formula; symmetry; system; functional; remark; result
α-BeO; -; point defect V_Be, in its lowest form at each charge; DD-r2SCAN; not checked against measurements; "algebraically smallest eigenvalue of Pij, the elastic dipole tensor, in the -1 charge state with EF at the valence-band edge (positive if the crystal expands) -3.2 eV; middle eigenvalue of the elastic dipole tensor, charge state -1, EF at the valence band maximum (positive for lattice expansion) 9.5 eV; largest principal elastic dipole component, q = -1, Fermi level referenced to and set at the VBM (positive sign for lattice dilation) 9.5 eV"
clean (001) surface of silicon with 2×1 periodicity; -; reaction Si3H8(g) → SiH(SiH3)2* + H* (dissociative adsorption) at the two atoms of one dimer (bare Si and bare Si), 2.36 nm² cell; transition-state theory on RPBE//r2SCAN+rVV10; r2SCAN+rVV10 missed its lab check on barriers; "log10 of the rate in s⁻¹ per unoccupied site for gas-phase reactant at 1 Torr crossing the barrier at 400 °C -1.7; log10 of the rate in s⁻¹ per unoccupied site for gas-phase reactant at 1 Torr crossing the barrier at 600 °C -1.1; log10 of the rate in s⁻¹ per unoccupied site for gas-phase reactant at 1 Torr crossing the barrier at 800 °C -0.7; log10 of the rate in s⁻¹ per unoccupied site for gas-phase reactant at 1 Torr crossing the barrier at 1000 °C -0.4"
ZrN; #225; F diffusing interstitially, under 1 bar of F2, as if the solution stayed dilute and no compound formed; RPBE + harmonic transition-state theory on rescaled r2SCAN geometries and vibrations; not checked against measurements; "common logarithm of the permeability coefficient in atoms per metre per second at 100 °C -10.1; common logarithm of the permeability coefficient in atoms per metre per second at 400 °C 2.4; common logarithm of the permeability coefficient in atoms per metre per second at 800 °C 8.2"
an isolated pair of neutral Ca and Fe atoms; -; lowest electronic state found, spin-unrestricted; scalar-relativistic MP2; unlike r2SCAN's; "Nα − Nβ at R = 1.4 Å 0.00; Nα − Nβ at R = 1.5 Å 0.00; Nα − Nβ at R = 1.6 Å 0.00; Nα − Nβ at R = 2 Å 0.00; Nα − Nβ at R = 2.2 Å 0.00"
lanthanum and niobium co-doped tetragonal-phase ZrO2 (P42/nmc), at 3.12% and 3.12% of cation sites, respectively; -; stress-free, one quasi-random Zr30LaNbO64 cell; HSE06 on r2SCAN+rVV10 geometries; not checked against measurements; calculated band gap (counting any defect levels) 4.94 eV
the gas-phase ligand exchange MoO2Br2 + SiH(CH3)3 → MoH(O)2Br + SiBr(CH3)3; -; -; ωB97X-D3(BJ); -; "activation entropy at 298 K and 1 bar relative to the separated reactants on the singlet surface -172.2 J/(mol K); ZPE contribution to ΔH‡ relative to the separated reactants on the singlet surface 3.1 kJ/mol"
Rh surface vacancy on CsCl-structured RhAl(110) with mixed Al–Rh termination; -; ideal cut; RPBE + transition-state theory with r2SCAN vibrations; the same calculation in r2SCAN missed its lab check on pure metals' adatoms; "log10 of the surface-defect hopping diffusivity in cm²/s at 300 °C, transverse to [001] -23.1; log₁₀ δD (surface mass transport, cm³/s, 100 °C, across [001], stoichiometric) -55.6; log₁₀ δD (surface mass transport, cm³/s, 300 °C, across [001], stoichiometric) -39.5; log₁₀ δD (surface mass transport, cm³/s, 400 °C, across [001], stoichiometric) -35.1"
H_i defect in amorphous In-Ga-Zn oxide, cation ratio In:Ga:Zn = 10:1:1; -; mean over sites; r²SCAN; "a learned potential made the glass; probably too shallow; leaves out levels buried in the valence band, so may be too shallow"; position of the filled H Kohn–Sham state relative to the CBM at charge -1 -0.79 eV
bare TiN(100); -; "reaction Mo(PhEt)2 → C16H19Mo* + H* (by C-H scission, on the surface's metal atoms; Mo(PhEt)2 = bis(ethylbenzene)molybdenum), 1.16 nm² cell"; rev-vdW-DF2//r2SCAN+rVV10; "r2SCAN+rVV10 missed its lab check on barriers; a structure isn't fully relaxed; crowded by its periodic images"; transition-state energy relative to the separated reactants 0.19 eV
threefold-coordinated Si atom bonded to two Si and one O, close to the HfO2/Si(001) interface; -; 0.4 Å into the Si from interface 1, the upper (001) face of Si against HfO2, total charge 0, reaction: Si• + H2 → Si-H + H; HISS; "one path at one site in one model; the released atom ends up bonded, not free; an end point may not be fully relaxed; more than one step, with one saddle converged; the same calculation in HSE06 missed its lab check"; forward energy barrier 0.75 eV
surface reaction CH3CH(CH3)NC(CH2)NC(CH3)CH3_ads → CH3CH(CH2)NC(CH2)NC(CH3)CH3_ads + H_ads on NiSi(111), Ni/Si termination; -; -; harmonic transition-state theory on optB88-vdW//rev-vdW-DF2; "the same calculation in rev-vdW-DF2 missed its lab check on barriers; the surface itself rearranges"; log10 of the reverse rate coefficient in s⁻¹ per surface site at 300 °C, for unit coverages of the reacting species -9.7
second transition state in the aqueous cleavage of the Si-C bond of Si(OH)3-CH2SiH3 (a cluster model of SiC or SiCO) by acid hydrolysis with H3O⁺; -; "no further explicit waters, etchant at 1 mol/L, direct path with no adduct; at this point: Si-O forms and Si-C breaks"; B3LYP-D4/C-PCM; -; "Si-C bond distance (bond to the leaving group) 2.029 angstrom; abs(ν_imag) 63 1/cm; r(Si–O, forming) 2.708 angstrom; angle θ between the incipient bond and the bond to the leaving group (LG) 172 degrees"
Ti(CH3CH(CH3)O)4 adsorbed on Al-terminated γ-TiAl(110); -; -; r2SCAN+rVV10//rev-vdW-DF2; "the same calculation in rev-vdW-DF2 missed its lab check; the slab's lower magnetic state isn't used"; "adsorption energy E_ads (negative = bound) -3.61 eV; energy of formation from Ti(s), CH4(g), H2O(g) and H2(g) 1.47 eV"
zinc-blende GaAs; F-43m; interstitial Mn; r2SCAN with HSE06 band edges; a lower state may be missing; zero-phonon transition energy for hole capture by the q = +1 defect 0.96 eV
gas-phase reaction NH3 + Si(OCH3)(OSiH3)3 → CH3OH + Si(NH2)(OSiH3)3; -; "second reactant: a molecular model of a methoxy group; surface modeled: silica"; ωB97X-D3(BJ); -; "first reactant's reacting H–N bond length 1.01 angstrom; first-reactant Mayer bond order for the H–N bond that undergoes reaction 1.00; reacting Si-O bond distance in reactant 2 1.62 angstrom; Mayer bond order (MBO) of the reactive Si–O bond in the second reactant 1.24; second reactant's Hirshfeld charge on the reaction-site silicon atom 0.6 e"
isolated neutral Mo–Re atom pair; -; lowest electronic state found, spin-unrestricted; scalar-relativistic ωB97M-V; unlike r2SCAN's; Nα − Nβ at R = 0.8 Å 1